Crystal & Symmetry & Method & Electron effective mass m* [m0] \\
\hline
lithium iron gallium oxide (Li$_2$FeGaO$_4$) & P2/m & r2SCAN+U & 2.30 \\
BaMnTeO$_6$ & P312 & r2SCAN+U & 13.00 \\